Calculated properties

organosilicate glass (SiCOH) with 25% of its bridges as Si-CH2-Si (Si32C16O48H32 model), reaction Si-C + H2S → Si-SH + H-C of one molecule with one Si-C bond, at one 1.85 Å bond picked as typical, with the attacked Si bonded to 2 O and 2 C, and the leaving C to 2 H and 2 Si at angles of 110°, 110° and 111° to the bond
functional: r2SCAN on r2SCAN+rVV10 geometries
remark: not checked against measurements; the glass is a bond-switching model
pre-reactive complex energy relative to the separated reactants (free molecule and empty glass): -0.30 eV

amorphous SiC:H with a hydrogen content of 42 at.% (simulation cell Si40C44H60), reaction Si-C + H2S → Si-SH + H-C of one molecule with one Si-C bond, at one 1.89 Å bond picked for a low product, with the attacked Si bonded to 4 C, and the leaving C to 1 H and 3 Si at angles of 84°, 113° and 116° to the bond
functional: r2SCAN on r2SCAN+rVV10 geometries
remark: not checked against measurements; the glass is a bond-switching model
pre-reactive complex energy relative to the separated reactants (free molecule and empty glass): 0.52 eV

amorphous As2Se3, reaction Se-Se + H2 → Se-H + H-Se of one molecule with one Se-Se bond, at one 2.37 Å bond picked for a low transition state, with the attacked Se bonded to 1 Se and 1 As, and the leaving Se to 1 Se and 1 As at an angle of 86° to the bond
functional: PBE0-D3(BJ) on r2SCAN+rVV10 geometries
remark: not checked against measurements; a learned potential made the glass
pre-reactive complex energy relative to the separated reactants (free molecule and empty glass): -0.04 eV

borophosphosilicate glass (Si28B6P4O75, B:P:Si = 3:2:14), reaction B-O + H2S → B-SH + H-O of one molecule with one B-O bond, at one 1.38 Å bond picked as typical, with the attacked B bonded to 3 O, and the leaving O to 1 B and 1 P at an angle of 142° to the bond
functional: r2SCAN+rVV10
remark: not checked against measurements; the glass is a bond-switching model
pre-reactive complex energy relative to the separated reactants (free molecule and empty glass): -0.15 eV

amorphous SiOₓ with x = 1.75 (modelled as Si40O70), reaction Si-O + HCl → Si-Cl + H-O of one molecule with one Si-O bond, at one 1.64 Å bond picked for a low product, with the attacked Si bonded to 3 O and 1 Si, and the leaving O to 2 Si at an angle of 139° to the bond
functional: rev-vdW-DF2 on r2SCAN+rVV10 geometries
remark: not checked against measurements; the glass is a bond-switching model
pre-reactive complex energy relative to the separated reactants (free molecule and empty glass): 0.73 eV

a-GeSe, reaction Ge-Ge + H2 → Ge-H + H-Ge of one molecule with one Ge-Ge bond, at one 2.65 Å bond picked for a low transition state, with the attacked Ge bonded to 2 Se and 2 Ge, and the leaving Ge to 2 Se and 2 Ge at angles of 92°, 114° and 116° to the bond
functional: r2SCAN on r2SCAN+rVV10 geometries
remark: not checked against measurements; a learned potential made the glass
pre-reactive complex energy relative to the separated reactants (free molecule and empty glass): 0.31 eV

amorphous Ga2O3, reaction Ga-O + H2 → Ga-H + H-O of one molecule with one Ga-O bond, at one 1.92 Å bond picked as typical, with the attacked Ga bonded to 5 O, and the leaving O to 3 Ga at angles of 113° and 115° to the bond
functional: r2SCAN on r2SCAN+rVV10 geometries
remark: not checked against measurements; a learned potential made the glass; the search is unsure in glasses with a metal
pre-reactive complex energy relative to the separated reactants (free molecule and empty glass): 0.75 eV

Si32P4O74 model of phosphosilicate glass with one phosphorus atom per eight silicon atoms, reaction Si-O + H2S → Si-SH + H-O of one molecule with one Si-O bond, at one 1.63 Å bond picked for a low product, with the attacked Si bonded to 4 O, and the leaving O to 2 Si at an angle of 137° to the bond
functional: r2SCAN on r2SCAN+rVV10 geometries
remark: not checked against measurements; the glass is a bond-switching model
pre-reactive complex energy relative to the separated reactants (free molecule and empty glass): -0.16 eV

organosilicate glass (SiCOH) with one methyl group to each Si (modelled as Si22C22O33H66), reaction Si-O + CH3OH → Si-OCH3 + H-O of one molecule with one Si-O bond, at one 1.64 Å bond picked for a low transition state, with the attacked Si bonded to 3 O and 1 C, and the leaving O to 2 Si at an angle of 127° to the bond
functional: PBE0-D3(BJ) on r2SCAN+rVV10 geometries
remark: not checked against measurements; the glass is a bond-switching model
pre-reactive complex energy relative to the separated reactants (free molecule and empty glass): -0.54 eV

B-doped silica glass with B/Si = 4/15 (simulated as Si30B8O72), reaction B-O + H2 → B-H + H-O of one molecule with one B-O bond, at one 1.36 Å bond picked as typical, with the attacked B bonded to 3 O, and the leaving O to 1 B and 1 Si at an angle of 149° to the bond
functional: rev-vdW-DF2 on r2SCAN+rVV10 geometries
remark: not checked against measurements; the glass is a bond-switching model
pre-reactive complex energy relative to the separated reactants (free molecule and empty glass): -0.09 eV

a-MgAl2O4, reaction Mg-O + HF → Mg-F + H-O of one molecule with one Mg-O bond, at one 1.96 Å bond picked for a low transition state, with the attacked Mg bonded to 5 O, and the leaving O to 2 Al and 1 Mg at angles of 109° and 133° to the bond
functional: PBE0-D3(BJ) on r2SCAN+rVV10 geometries
remark: not checked against measurements; a learned potential made the glass; other bonds change too; the search is unsure in glasses with a metal
pre-reactive complex energy relative to the separated reactants (free molecule and empty glass): -0.48 eV

a-TeO2, reaction Te-O + H2O → Te-OH + H-O of one molecule with one Te-O bond, at one 2.02 Å bond picked as typical, with the attacked Te bonded to 4 O, and the leaving O to 2 Te at an angle of 119° to the bond
functional: r2SCAN+rVV10
remark: not checked against measurements; a learned potential made the glass
pre-reactive complex energy relative to the separated reactants (free molecule and empty glass): 0.04 eV